Computed values

formula  symmetry  case  theory  remark  result
α-Al2O3  #167  Cl-Ga pair (Cl_O–Ga_Al), charge +2, spin 1/2, about C1 symmetry, nucleus: Cl with 3 Al at 2.14 to 2.27 Å and 1 Ga at 2.33 Å, part of the defect, 2.76 Å from the atom with the most spin  DD-PBE0 on HSE06 geometries  the isotropic part lacks core polarization  isotropic ³⁵Cl hyperfine coupling a -0.21 MHz; axial ³⁵Cl hyperfine coupling b (A∥ = a + 2b) 1.71 MHz
Si3H8(ads) → SiH3SiHSiH3(ads) + H(ads) on NiSi2(111) (Si termination, Si precoverage 15.6 nm⁻²)  -  slab cell with a surface area of 1.15 nm²  r2SCAN+rVV10//rev-vdW-DF2  the same calculation in rev-vdW-DF2 missed its lab check on clean surfaces' barriers; it binds differently on the clean surface  energy of the transition state less that on the clean surface, both relative to the gas 0.25 eV
HI adsorbed on Ru(0001) precovered with 9.8 CO per nm²  -  1.02 nm² cell  r2SCAN+rVV10//rev-vdW-DF2  the same calculation in rev-vdW-DF2 missed its lab check on clean surfaces  adsorption energy (negative if bound) -0.79 eV
gas-phase dissociation C5Me5H → C9H13 (SMILES CC1=C(C)C(C)=C(C)[CH]1) + CH3  -  parent molecule: pentamethylcyclopentadiene  CCSD(T)//ωB97X-D3(BJ)  not checked against measurements  bond dissociation energy at 0 K 2.94 eV
gaseous SiBr  -  name: bromosilylidyne radical  binary-encounter-Bethe (BEB) theory on G0W0 levels//ωB97X-D3(BJ)  not checked against measurements  total electron-impact ionization cross section at 8 eV 0.101 Å²; total electron-impact ionization cross section at 10 eV 0.525 Å²; total electron-impact ionization cross section at 12 eV 1.13 Å²; total electron-impact ionization cross section at 15 eV 2.73 Å²; total electron-impact ionization cross section at 20 eV 4.93 Å²; total electron-impact ionization cross section at 30 eV 7.30 Å²
β-Ga2O3  #12  Be-Ge pair (Be_Ga–Ge_Ga), charge +1, spin 1/2, on the Ga site with 4 O at a mean 1.84 Å and the Ga site with 4 O at a mean 1.84 Å, about C1 symmetry, nucleus: O with 1 Be at 1.60 Å and 2 Ga at 1.84 to 1.95 Å, 2.65 Å from the atom with the most spin  DD-PBE0 on HSE06 geometries  -  isotropic ¹⁷O hyperfine coupling a -4.48 MHz; axial ¹⁷O hyperfine coupling b (A∥ = a + 2b) -5.01 MHz; quadrupole coupling eQVzz/h of ¹⁷O 5.64 MHz; net spin on the atom (in its Voronoi cell) 0.026 electrons
SiHCl2 on the Si-terminated IrSi(011) surface (axes b < a < c) with a precoverage of 8.9 Cl per nm²  -  slab cell with a surface area of 1.57 nm²  r2SCAN+rVV10//rev-vdW-DF2  the same calculation in rev-vdW-DF2 missed its lab check on clean surfaces; the layer rearranges into a higher form than its reference, and a lower one may exist; an adsorbed state may be short-lived  formation energy (against HCl(g), SiH4(g) and H2(g)) -2.18 eV; change in adsorption energy from the clean surface (positive if weaker) 1.45 eV
reaction Ta(CH3)3Cl2* + H* → Ta(CH3)3Cl* + HCl* on Si-terminated TaSi2(10-12) precovered with 13.8 H per nm²  -  slab cell with a surface area of 1.53 nm²  rev-vdW-DF2  this method missed its lab check on clean surfaces' barriers; the surface itself rearranges; the layer rearranges into a higher form than its reference, and a lower one may exist  activation barrier from the separately adsorbed reactants 2.10 eV
amorphous In-Ga-Zn oxide (In:Ga:Zn = 1:3:2)  -  Zn atom (bonded to 4 O; 3.19 Å from the defect) at an O vacancy holding one H (charge +1; as H on metal; the missing O was bonded to 2 In and 1 Ga; nearest metals In at 1.9 Å, In at 2.1 Å, Ga at 2.8 Å, Zn at 3.3 Å and Ga at 3.4 Å)  LAK on r2SCAN geometries  such values missed their lab check; a learned potential made the glass  quadrupole coupling C_Q of ⁶⁷Zn 30.2 MHz
MoCl5 adsorbed on amorphous HfO2 (F: 6.7 nm⁻²)  -  molecular adsorbate, areal density 0.84 nm⁻²  r2SCAN+rVV10  partly dissociated, with a bond stretched by over 18%; one small patch, and a learned potential made the glass; the surface is metastable, as it has a lower form; a bond of the surface opens  shortest bond from adsorbate Cl to surface Hf 2.60 Å; shortest bond from adsorbate Mo to surface O 1.73 Å; largest change in Mo-Cl bond length on adsorption 0.534 Å
amorphous InGaZnO_x (In/Ga/Zn molar ratio 2/3/1)  -  O atom (bonded to 2 In and 2 Ga; to 1 In and 2 Ga without the defect; 2.54 Å from the defect) at interstitial H (charge -1; as H on metal; nearest metals Ga at 1.5 Å, Ga at 2.5 Å, Ga at 2.7 Å, In at 2.9 Å and In at 3.2 Å)  DFT (r2SCAN)  such values missed their lab check; a learned potential made the glass; usually not the lowest form at this charge  quadrupole coupling C_Q of ¹⁷O 3.64 MHz; field-gradient asymmetry η 0.55
gas-phase reaction of Ir(CH2CHCH2)(CO)2 with CH3OH giving the oxidative-addition product IrH(CH2CHCH2)(CH3O)(CO)2  -  -  CCSD(T)//ωB97X-D3(BJ)  the same calculation in ωB97M-V missed its lab check on activation energies; its basis overbinds saddles with such heavy atoms, so the barrier is probably too low  activation enthalpy at 298 K (from separated reactants, singlet path) 126.9 kJ/mol
vitreous GeS2  -  reaction S-S + H2 → S-H + H-S of one molecule with one S-S bond, at one 2.06 Å bond picked for a low transition state, for a low product and as typical, with the attacked S bonded to 1 S and 1 Ge, and the leaving S to 1 S and 1 Ge at an angle of 101° to the bond  r2SCAN+rVV10  this method missed its lab check on reaction energies; a learned potential made the glass  free energy of reaction (each gas at 1 bar, 25 °C) -0.73 eV; free energy of reaction (each gas at 1 bar, 400 °C) -0.31 eV; free energy of reaction (each gas at 1 bar, 900 °C) 0.25 eV
first-order saddle point on the gas-phase ligand-exchange pathway from WBr5 + SiCl4 to WBr4Cl + SiBrCl3  -  doublet pathway  ωB97X-D3(BJ)  -  Si-Br distance (forming bond) 2.48 Å; Si-Br Mayer bond order (forming bond) 0.71
t-ZrO2:Al (P42/nmc) with 12.5% Al on the cation sublattice and 3.12% charge-compensating V_O on the O sublattice  -  in-plane lattice fixed to the polar phase's (001) plane at +2% biaxial strain, most stable orientation of this phase, one Zr28Al4O62 special quasirandom structure  r2SCAN+rVV10  the tetragonal cell is distorted, and is tetragonal only on average  effective coordination number of Al 4.0; mean bond length of Al 1.798 Å; effective coordination number of Zr 6.1; mean bond length of Zr 2.132 Å; effective coordination number of O 2.8; mean bond length of O 2.075 Å
amorphous InGaZnO_x (In/Ga/Zn molar ratio 1/1/2)  -  O atom (neighbours Ga at 1.82 Å (which has 4 O), Zn at 1.93 Å (4 O), Ga at 1.93 Å (4 O); 2.91 Å from the defect) at an O vacancy (charge 0; the missing O was bonded to 2 In and 1 Ga; nearest metals Ga at 1.5 Å, In at 1.7 Å, In at 2.2 Å, Ga at 3.3 Å and Ga at 3.5 Å), 1 eV broadening, energies calibrated against the measured ZnO peak  r2SCAN with a full core hole  such values missed their lab check; a learned potential made the glass  onset of the O K-edge absorption (where the cross-section reaches 0.25 Mb) 532.14 eV; centroid of the O K-edge absorption (over 528 to 548 eV) 538.84 eV; peak energy of the O K-edge absorption (1st of 2 peaks) 536.1 eV; peak energy of the O K-edge absorption (2nd of 2 peaks) 541.9 eV
orthorhombic ZnMgO2  #26  Zn-site Pd (Pd_Zn), ordered alloy, chemical potentials referenced to the elemental phases  hybrid DFT (HSE06)  a hybrid suits this metal reservoir poorly; not checked against measurements  formation energy with Fermi level in mid gap 4.09 eV; most stable charge with Fermi level in mid gap 0.00 e; formation energy with Fermi level at valence band top (charge +2) 2.06 eV; formation energy with Fermi level at valence band top (charge +1) 2.55 eV; formation energy with Fermi level at valence band top (charge 0) 4.09 eV; formation energy with Fermi level at valence band top (charge -1) 7.15 eV
hexagonal TaN  #187  vacancy-mediated migration of Ca, Ta-site species + V_Ta pair, chemical-potential range cut off by elemental precipitation or spontaneous vacancies, stability against other compounds not imposed  DFT (r2SCAN)  this method missed its lab check; a structure wasn't relaxed in its final electronic state; diffusion in real samples may be far faster  activation energy of diffusion with equilibrium vacancies (Ta-rich) 6.66 eV; activation energy of diffusion with equilibrium vacancies (N-rich) 4.00 eV
Al(N(CH3)2)(Cp)* → Al(Cp)* + N(CH3)2* on Al/Ir-terminated IrAl(110)  -  -  harmonic transition-state theory on optB88-vdW//rev-vdW-DF2  the same calculation in rev-vdW-DF2 missed its lab check on barriers; an adsorbate's ring lies on the surface, and has nearly left its metal; the barrier may be far too high, as the path may not begin at the reactant's lowest pose  log10 of the forward rate constant in s⁻¹ (200 °C) 3.3; log10 of the forward rate constant in s⁻¹ (300 °C) 5.1; log10 of the forward rate constant in s⁻¹ (400 °C) 6.4
hexagonal TiSi2  #180  cleavage fracture on (0001) planes, C40-type structure, split across a 2.19 Å interlayer gap, exposing titanium and silicon on each face  DFT (r2SCAN)  -  density of broken bonds 31.3 per nm²; longitudinal elastic stiffness along the plane's normal 416 GPa
a-ZrO2/a-SiO2 stack  -  Zr atom (bonded to 6 O at 1.94 to 2.55 Å; 2.8 Å from the defect's centre; 1.8 Å into the amorphous ZrO2 from the interface) at interstitial H (charge +1; 0.9 Å into the amorphous ZrO2 from the interface) in a stack  PBEsol ΔSCF on HSE06 geometries  atoms' shifts narrowly missed their lab check; one small model of the interface; includes a wider rearrangement of the stack  core-level Zr 3d binding-energy shift (relative to the mean line inside the amorphous ZrO2 without the defect) 0.21 eV; initial-state part of the Zr 3d shift (relative to the mean line inside the amorphous ZrO2 without the defect) 0.07 eV; final-state (screening) part of the Zr 3d shift (relative to the mean line inside the amorphous ZrO2 without the defect) 0.14 eV
[WOF2(OH)(H2O)2]/[WF2(OH)3(H2O)]⁻ couple in aqueous solution  -  -  ωB97M-V/SMD//B3LYP-D4 with no outer waters and a literature proton hydration energy  this method missed its lab check; the method's mean absolute error on like measurements is 0.49 V  standard reduction potential vs SHE -0.95 V
the reaction Ir(C2H4)(Cp)* → Ir(C2H4)* + (Cp)* on Ir(100)  -  -  rev-vdW-DF2  -  Ir-C distance in the transition state (breaking bond) 3.20 Å; magnitude of the transition state's imaginary frequency (rigid slab) 14 cm-1; net Bader charge on the adsorbate in the transition state -0.12 e; zero-point correction to the forward barrier -0.01 eV
Mo-O bond breaking by NH3(aq) in MoO3 modeled as a MoO2(OH)-OMoO2OH cluster  -  with 3 extra explicit water molecules and 1 M etchant, route where the new group first attaches to the metal  ωB97M-V/C-PCM//B3LYP-D4  this method missed its lab check; includes the metal's uptake of water; the metal may hold too few waters; forms with a further bridge, which can be much lower, were left out  Gibbs energy of the first transition state relative to the separated reactants (Mo-N forms and H transfer, 25 °C) -12.1 kJ/mol; Gibbs energy of the intermediate relative to the separated reactants (with the bond whole and a new group other than water on the metal, 25 °C) -59.8 kJ/mol; Gibbs energy of the product complex relative to the separated reactants (25 °C) -33.6 kJ/mol
bare Mo(110)  -  band of the C-H stretch of CH3 bonded to Al and Mo (the higher in wavenumber of 2 such; one mode per cell) at the reacting site after the step AlMe3 → AlMe2* + Me*, 1.1 nm² cell  rev-vdW-DF2  not checked against measurements; the product may have lower forms  infrared intensity (per cell, field normal to the surface) 3.5 km/mol
Al(C2H5)Br2 on the Al-terminated (110) surface of D0₂₃ ZrAl3  -  -  optB88-vdW//rev-vdW-DF2  the same calculation in rev-vdW-DF2 missed its lab check  adsorption energy (negative if bound) -2.09 eV; formation energy (against Al(s), HBr(g), CH4(g) and H2(g)) -3.08 eV
AlN(10-10), with one F on each top Al and one H on each top N  -  Cl atom (bonded to Mo; accepting 2 H bonds from N; one of 2 alike) of intact adsorbed MoO2Cl2, at a coverage of 1.08/nm²  r2SCAN+rVV10  -  bond length Cl-Mo 2.34 Å; shortest hydrogen-bond length from H to its acceptor (accepted from N) 2.55 Å; height above the adsorbate-free surface's top heavy atom 1.3 Å
amorphous In-Ga-Zn oxide (In:Ga:Zn = 5:1:6)  -  In atom (with a share of the trapped electrons; neighbours O at 2.18, 2.18, 2.20, 2.20 and 2.47 Å; nearest metal In at 2.89 Å; 1.91 Å from the defect) at an O vacancy (charge 0; the missing O was bonded to 2 In and 2 Zn; nearest metals In at 1.6 Å, In at 1.9 Å, Zn at 2.3 Å, Zn at 2.7 Å and Zn at 2.9 Å)  LAK on r2SCAN geometries  such values missed their lab check, which had only other elements; a learned potential made the glass  quadrupole coupling C_Q of ¹¹⁵In 132 MHz; field-gradient asymmetry η 0.68
single interstitial Sb atom in a-AlN  -  q = +1, EF = Eg/2 above the VBM, average of the lowest-energy sites of all cells  r2SCAN+rVV10 on r2SCAN geometries  not checked against measurements; a learned potential made the glass; the glass settled further in some cells  solution energy (against bulk Sb) 2.34 eV; solution energy (against a free Sb atom) -0.46 eV
the reaction SiClCH3* → CH3* + SiCl* on Co/Si-terminated CoSi2(110)  -  -  rev-vdW-DF2  -  C-Si distance in the transition state (breaking bond) 2.43 Å; magnitude of the transition state's imaginary frequency (rigid slab) 187 cm-1; net Bader charge on the adsorbate in the transition state -0.13 e; zero-point correction to the forward barrier -0.02 eV
perovskite SrTiO3 with 1 Na for Sr and 1 Ta for Ti in 8 formula units  -  one quasi-random cell, stress-free, space group Cm, pseudocubic axes a ≤ b ≤ c  DFT (LDA)  the same calculation in PBEsol on the r2SCAN+rVV10 structure missed its lab check; its symmetry isn't settled  optical permittivity along a 6.12; optical permittivity along b 6.06; optical permittivity along c 6.06
amorphous In-Ga-Zn oxide (In:Ga:Zn = 3:1:1)  -  O atom (bonded to 3 In and 1 Ga at 2.08 to 2.28 Å), defect-free, quenched sample 5  LAK on r2SCAN geometries  such values missed their lab check; a learned potential made the glass  quadrupole coupling C_Q of ¹⁷O 1.89 MHz